Computed values

osmium-doped 2H-WSe2 (P63/mmc) at a doping level of 6.7×10²⁰ atoms/cm³ (4.17% W-site substitution), bulk layered host, neutral dopants in periodic supercell geometry, lattice held at undoped r2SCAN+rVV10 values, site sym. mm2, w/o SOC by r2SCAN on r2SCAN+rVV10 geometries (remark: not checked against measurements) => computed mean in-gap impurity-band position ⟨EIB⟩ − E_VBM 0.53 eV, computed lowest energy of the dopant-induced band in the gap, referenced to the top of the valence band 0.40 eV, computed E_top − E_VBM for the impurity band in the gap 0.61 eV, occupancy of the in-gap impurity band 100 %, percentage osmium character of the dopant-induced band in the gap 22 %, projection of the in-gap impurity band onto the atoms adjacent to Os 11 %
diamond-structure Si (Fd-3m) in which S replaces 1.56% of the atoms (N_S = 7.7×10²⁰ cm⁻³), non-SOC calculation, ordered array of neutral impurities, host at its undoped r2SCAN lattice constants by TASK on r2SCAN geometries (remark: not checked against measurements; its carriers are neither clearly free nor bound) => computed mean in-gap impurity-band position ⟨EIB⟩ − E_VBM 0.99 eV, computed lowest energy of the dopant-induced band in the gap, referenced to the top of the valence band 0.56 eV, computed E_top − E_VBM for the impurity band in the gap 1.17 eV, occupancy of the in-gap impurity band 92 %, percentage sulfur character of the dopant-induced band in the gap 15 %, projection of the in-gap impurity band onto the atoms adjacent to S 36 %
diamond:Al (Fd-3m host, 1.56% Al occupancy of the C sites, 2.8×10²¹ dopants per cm³), non-SOC calculation, ordered array of neutral impurities, host at its undoped r2SCAN lattice constants by TASK on r2SCAN geometries (remark: not checked against measurements; its carriers are neither clearly free nor bound; the valence band edge is ill-defined) => computed mean in-gap impurity-band position ⟨EIB⟩ − E_VBM 0.17 eV, computed lowest energy of the dopant-induced band in the gap, referenced to the top of the valence band -0.22 eV, computed E_top − E_VBM for the impurity band in the gap 0.56 eV, occupancy of the in-gap impurity band 60 %, percentage aluminum character of the dopant-induced band in the gap 11 %, projection of the in-gap impurity band onto the atoms adjacent to Al 29 %
2H-MoTe2 (P63/mmc) doped on the Te site to As/(As + Te) = 6.25% (1.6×10²¹ cm⁻³), layered bulk, periodic dopants (q = 0), undoped r2SCAN+rVV10 cell, w/o SOC by r2SCAN on r2SCAN+rVV10 geometries (remark: not checked against measurements; its carriers are neither clearly free nor bound; the valence band edge is ill-defined) => computed mean in-gap impurity-band position ⟨EIB⟩ − E_VBM 0.05 eV, computed lowest energy of the dopant-induced band in the gap, referenced to the top of the valence band -0.25 eV, computed E_top − E_VBM for the impurity band in the gap 0.43 eV, occupancy of the in-gap impurity band 50 %, percentage arsenic character of the dopant-induced band in the gap 9 %, projection of the in-gap impurity band onto the atoms adjacent to As 48 %